Computed values

We ran PBEsol on In2Ga2NSb3 [Pmm2, #25] and found that its θD^el is 216.6 K. We ran HSE06 on SnSi5 [I-4m2] (-1.5% uniaxial strain along [001]) and found that its computed direct band gap is 0.821 eV. We ran BEEF-vdW on HfZrGe2 [R-3m, #166] and found that its electronic density of states near the Fermi level (within about 0.2 eV) is 0.257 states/eV per atom and its average band velocity magnitude at EF is 4.800 10⁵ m/s. When strontium peroxide [C2/c, #15] (-2.25% (001) biaxial strain) is calculated with LDA, the computed electronic band gap is 2.7 eV.